Simulation summary

With PET-OMat-S (machine-learned potential), we obtain for CrFePt2 in P4/mmm, No. 123 a bulk elastic modulus of 165 GPa.

With PBE, we obtain for Zr2N2O in I4/mmm, No. 139 a maximum phonon frequency at Γ (simulation cell) of 800.6 cm⁻¹.

With PBEsol, we obtain for ScGaN2O8 in P-4 a mass density of 3.121 g/cm³, a mean nearest-neighbour (NN) spacing of 1.465 Å, an a of 4.683 Å, a cell length c of 6.566 Å and an average N-site bond length (4 nearest neighbors) of 1.373 Å.

Calculations on SnCdS2 in P4/mmm with MACE-MPA-0 (machine-learned potential) yield a GH of 21.59 GPa, a Hill-averaged Young's modulus of 57.37 GPa, an elastic constant C11 of 84.01 GPa, an elastic constant C12 of 51.30 GPa, an elastic constant C13 of 35.19 GPa and an elastic constant C33 of 90.29 GPa.